Computed values

## amorphous Si3N4 with 4.3 NH2 and 4.3 NH per nm², reaction N-H* + AlMe2(OiPr) → N-AlMe2* + iPrOH (AlMe2(OiPr) = isopropoxodimethylaluminium), 1.16 nm² cell, gas at 10 Pa
transition-state theory on ωB97M-V//r²SCAN+rVV10 results
remark: not checked against measurements; its edge-sharing tetrahedra may be unusually reactive; one patch of a glass that a learned potential made; the slab has a lower form
Arrhenius-form activation energy for release of the gaseous product from the surface at 250 °C: 0.81 eV
log10[k_des(product) (s⁻¹)] at 250 °C: 9.6

## non-crystalline HfO2 with 6.7 surface OH groups per square nanometer, reaction Ru(tmm)(CO)3 → Ru(tmm)(CO)2* + CO (Ru(tmm)(CO)3 = tricarbonyl(trimethylenemethane)ruthenium) at a full inhibitor layer of bis(dimethylamino)dimethylsilane (bound by SiMe2(NMe2)2 + H* → SiC4H12N* + C2H7N; 1.7 per nm²), less one molecule per cell,, surface cell area 1.19 nm², p = 10 Pa
transition-state theory on optB88-vdW//r²SCAN+rVV10 results
remark: not checked against measurements; one patch of a glass that a learned potential made; with estimated vibrations
Arrhenius-form activation energy for release of the gaseous product from the surface at 250 °C: 0.48 eV
log10[k_des(product) (s⁻¹)] at 250 °C: 9.2

## non-crystalline SiO2 with 4.1 surface OH groups per square nanometer, reaction O-H* + SiMe3(NEt2) → O-SiMe3* + HNEt2 (SiMe3(NEt2) = (diethylamino)trimethylsilane), surface cell area 1.45 nm², p = 10 Pa
transition-state theory on rev-vdW-DF2//r²SCAN+rVV10 results
remark: not checked against measurements; one patch of a glass that a learned potential made; the reference surface relaxed to a lower form; the slab has a lower form
Arrhenius-form activation energy for release of the gaseous product from the surface at 250 °C: 0.39 eV
log10[k_des(product) (s⁻¹)] at 250 °C: 12.9

## non-crystalline Al2O3 with 7.2 surface OH groups per square nanometer, reaction O-H* + Hf(MeCp)2Me(OMe) → O-Hf(MeCp)2(OMe)* + CH4 (Hf(MeCp)2Me(OMe) = methoxo(methyl)bis(methylcyclopentadienyl)hafnium), surface cell area 2.22 nm², p = 10 Pa
transition-state theory on rev-vdW-DF2//r²SCAN+rVV10 results
remark: not checked against measurements; one patch of a glass that a learned potential made; the slab has a lower form
Arrhenius-form activation energy for release of the gaseous product from the surface at 250 °C: 0.13 eV
log10[k_des(product) (s⁻¹)] at 250 °C: 12.4

## non-crystalline TiO2 with 4.1 surface OH groups per square nanometer, reaction BuPO3H2* → BuPO3H2 at a full inhibitor layer of butylphosphonic acid (bound by BuPO3H2 + OH* → PC4H10O3* + H2O; 3.4 per nm²), in-plane cell area 1.46 nm²
transition-state theory on HSE06-D3(BJ)//r²SCAN+rVV10 results
remark: r2SCAN+rVV10 missed its lab check on layers' densities and losses; one patch of a glass that a learned potential made; with estimated vibrations
Arrhenius-form activation energy for release of the gaseous product from the surface at 250 °C: 1.57 eV
log10[k_des(product) (s⁻¹)] at 250 °C: 4.5

## non-crystalline Ta2O5 with 4.7 surface OH groups per square nanometer, reaction C5H13O3Si* + H* → C5H14O3Si at a full inhibitor layer of trimethoxy(propyl)silane (bound by Si(nPr)(OMe)3 + H* → SiC5H13O2* + CH4O; 1.6 per nm²), in-plane cell area 1.27 nm²
transition-state theory on r²SCAN+rVV10 results
remark: this method missed its lab check on layers' densities and losses; one patch of a glass that a learned potential made; other bonds change too; the slab has a lower form
Arrhenius-form activation energy for release of the gaseous product from the surface at 250 °C: 1.74 eV
log10(A_des / s⁻¹) for the gaseous product at 250 °C: 21.2
log10[k_des(product) (s⁻¹)] at 250 °C: 4.4

## TiN (100), bare, reaction C2H3O2* → CH3* + CO2 at a full inhibitor layer of acetic acid (bound by AcOH → C2H3O2* + ½ H2; 5.6 per nm²), in-plane cell area 1.78 nm²
transition-state theory on r²SCAN+rVV10 results
remark: this method missed its lab check on layers' densities and losses; with estimated vibrations
Arrhenius-form activation energy for release of the gaseous product from the surface at 250 °C: 0.62 eV
log10(A_des / s⁻¹) for the gaseous product at 250 °C: 16.1
log10[k_des(product) (s⁻¹)] at 250 °C: 10.1

## Cu2O(100) with 5.6 bridging OH per nm² (a model of copper's native oxide), reaction [C2H5O]* + MoCl5 → Cl* + [C2H5O]MoCl4 at a full inhibitor layer of ethanol (bound by EtOH + OH* → C2H5O* + H2O; 5.6 per nm²), less one molecule per cell,, 1.43 nm² cell, gas at 10 Pa
transition-state theory on r²SCAN+rVV10 results
remark: not checked against measurements; in the adsorbed product the ligand only bridges to the surface; other bonds change too; with estimated vibrations
Arrhenius-form activation energy for release of the gaseous product from the surface at 400 °C: 0.90 eV
log10(A_des / s⁻¹) for the gaseous product at 400 °C: 19.0
log10[k_des(product) (s⁻¹)] at 400 °C: 12.2

## bare (111) face of copper, reaction [C4H9O3P]H* + Hf(NEtMe)4 → [C4H9O3P]Hf(NEtMe)3* + HNEtMe (Hf(NEtMe)4 = tetrakis(ethylmethylamido)hafnium) at a full inhibitor layer of butylphosphonic acid (bound by BuPO3H2 → PC4H10O3* + ½ H2; 5.4 per nm²), less one molecule per cell,, surface cell area 1.48 nm², p = 10 Pa
transition-state theory on rev-vdW-DF2//r²SCAN+rVV10 results
remark: not checked against measurements; a chelated product may be lower; a product has no bond to the surface, and might desorb; the reference layer relaxed to a lower form; the separated products may be too high; with estimated vibrations
Arrhenius-form activation energy for release of the gaseous product from the surface at 250 °C: 0.74 eV
log10[k_des(product) (s⁻¹)] at 250 °C: 7.8

## (OH + H)/Si(100)-(2×1) (1 OH and 1 H per dimer, all OH on the same side of the row), reaction OH* + aniline → NHPh* + H2O, surface cell area 1.18 nm², p = 10 Pa
transition-state theory on HSE06-D3(BJ)//r²SCAN+rVV10 results
remark: not checked against measurements; with estimated vibrations
Arrhenius-form activation energy for release of the gaseous product from the surface at 250 °C: 0.56 eV
log10[k_des(product) (s⁻¹)] at 250 °C: 11.3

## hydroxylated (-111) surface of monoclinic ZrO2, with 4.5 bridging OH groups per nm², reaction O-H* + Hf(NO3)4 → O-Hf(NO3)3* + HNO3, surface cell area 1.33 nm², p = 10 Pa
transition-state theory on rev-vdW-DF2//r²SCAN+rVV10 results
remark: not checked against measurements
Arrhenius-form activation energy for release of the gaseous product from the surface at 250 °C: 0.76 eV
log10[k_des(product) (s⁻¹)] at 250 °C: 11.1

## amorphous WO3 with 4.1 OH per nm² (a model of tungsten's native oxide), reaction C2H3O2* + H* → AcOH at a full inhibitor layer of acetic acid (bound by AcOH + OH* → C2H3O2* + H2O; 3.4 per nm²), 1.46 nm² cell
transition-state theory on rev-vdW-DF2//r²SCAN+rVV10 results
remark: r2SCAN+rVV10 missed its lab check on layers' densities and losses; one patch of a glass that a learned potential made
Arrhenius-form activation energy for release of the gaseous product from the surface at 250 °C: 0.56 eV
log10[k_des(product) (s⁻¹)] at 250 °C: 12.9

## amorphous Si2N2O with 1.7 NH2, 3.4 OH and 3.4 NH per nm², reaction Ru(tmm)(CO)3 → Ru(tmm)(CO)2* + CO (Ru(tmm)(CO)3 = tricarbonyl(trimethylenemethane)ruthenium), 1.18 nm² cell, gas at 10 Pa
transition-state theory on rev-vdW-DF2//r²SCAN+rVV10 results
remark: not checked against measurements; its edge-sharing tetrahedra may be unusually reactive; one patch of a glass that a learned potential made; the slab has a lower form; with estimated vibrations
Arrhenius-form activation energy for release of the gaseous product from the surface at 250 °C: 0.17 eV
log10[k_des(product) (s⁻¹)] at 250 °C: 11.8